Calculated properties

Formula, Space group, Method, Energy of formation [eV per atom]
GaAlAsSb, P3m1, GGA-PBEsol, -0.2
ZnInGa₃, Cm, PET-OMAD-S (machine-learned potential), 0.0